Calculated properties

* tetragonal Fe2PtCu [I4/mmm]: r2SCAN states at the Fermi level 0.57 per eV per atom
* tetragonal TiIr5Al4 [P4/mmm]: r2SCAN states at the Fermi level 0.22 per eV per atom
* Mo2C [Pbcn]: r2SCAN states at the Fermi level 0.51 per eV per atom
* rhombohedral MoAl5 [R-3c]: r2SCAN states at the Fermi level 0.23 per eV per atom
* monoclinic Ca2NiPtO6 [P2_1/c]: r2SCAN+U states at the Fermi level 0.42 per eV per atom
* monoclinic Ca2Cu3Si [Cm]: r2SCAN states at the Fermi level 0.44 per eV per atom
* Ti4PSe5 [C2/m]: r2SCAN states at the Fermi level 0.46 per eV per atom
* Na2TiV2S6 [C2/m]: r2SCAN states at the Fermi level 0.16 per eV per atom
* tetragonal La2PtZn4Ga3 [P-4m2]: r2SCAN states at the Fermi level 0.53 per eV per atom
* monoclinic FeNi [C2/m]: r2SCAN states at the Fermi level 0.62 per eV per atom
* tetragonal Mg2AgAu2 [P4/mbm]: r2SCAN states at the Fermi level 0.31 per eV per atom
* hexagonal ScMnSi [P-62m]: r2SCAN states at the Fermi level 0.56 per eV per atom